First-principles data

compound  space group  system  functional  computed direct band gap [eV]  experiment
wurtzite AlN  P63mc  -  B3LYP  6.011  band gap 6.2 eV (2H, 300 K)
GeS2-II  -  biaxially strained by -0.5% in the (110) plane  DFT-PBEsol  2.544  -
trigonal Ge1 Si1  P3m1  -  GW (G₀W₀@PBE)  1.310  -
AlBN2  P3m1  at 5 GPa  DFT-PBE  4.891  -
monoclinic C2 N4 Si1  Cc  +2.25% [010]/[001] shear strain  HSE06@PBE  3.141  -
rhombohedral Al2 As1 P1  R3m  -  GW (G₀W₀@PBE)  2.967  -
BeTe  F-43m  -  PBE0@PBE  5.152  smallest direct gap 4.1 eV (zinc blende, 300 K, optical reflection)
Ca4Bi2O  I4/mmm  +3% uniaxial strain along [001]  DFT-PBE  1.067  -
monoclinic Ge3 Si13  Cm  -1% [100] uniaxial strain  GFN1-xTB (tight binding)  0.489  -
Mo2 S3 Se1  -  two-dimensional structure  GFN1-xTB (tight binding)  1.397  -
rutile TiO2  -  biaxially strained by -0.75% in the (001) plane  DFT-PBE  1.775  unstrained TiO2 (rutile, P42/mnm): smallest direct gap 3.2 eV
monoclinic In1 N2 Sc1  C2/m  biaxially strained by +1.6% in the (001) plane  DFT-PBEsol  1.253  -